Simulation summary

DFT (r2SCAN) gives the V-C pair (V on Cu's site and interstitial C) in Cu in Fm-3m (108-site supercell, 4.06 Å apart, sharing 1 host neighbour, C beside 6 Cu) a minimum C-Cu distance of 1.89 angstrom.